DFT results

Compound	Space group	Method	Result
hexagonal Sc3Ag2Zn3	No. 189	r²SCAN	optical reflectivity R at 450 nm 46 %; optical reflectivity R at 550 nm 59 %; optical reflectivity R at 633 nm 62 %; optical reflectivity R at 650 nm 61 %
monoclinic TaNbRh2Sn2	No. 6	r²SCAN	5s orbital population per Sn atom (occupied states) 1.3; VBM-referenced center of mass of the occupied Sn 5s partial DOS -7.53 eV; 5p orbital population per Sn atom (occupied states) 2.9; VBM-referenced center of mass of the occupied Sn 5p partial DOS -2.50 eV
Cu3MnO6	Cmmm	r2SCAN+U	μ_0M 0.056 T; spin polarisation at the Fermi level -5 %
tetragonal MnZrSnO6	No. 102	r2SCAN+U	m_e* in the ab plane 0.86 m_e; electron effective mass along c 3.2 m_e